At the r²SCAN+rVV10 level, LuPrSe₃ (Cmcm, No. 63) shows a ρ of 7.02 g/cm³ and an energy above the convex hull of competing phases of -8 meV/atom. At the r²SCAN+rVV10 level, tantalum oxytrifluoride (P-1, No. 2) shows a ρ of 6.36 g/cm³ and a cohesive energy of 6.16 eV/atom. According to r²SCAN, Pb₃Ni₂Sc₃Li₃ (P3m1, No. 156) has a ρ of 7.64 g/cm³, a cohesive energy of 3.54 eV/atom and a D(E_F) of 0.083 per eV per atom. At the r²SCAN level, Sc₂CsF₇ (I4/mcm, No. 140) shows a ρ of 3.44 g/cm³, an energy above the convex hull of competing phases of 10 meV/atom and a cohesive energy of 5.53 eV/atom.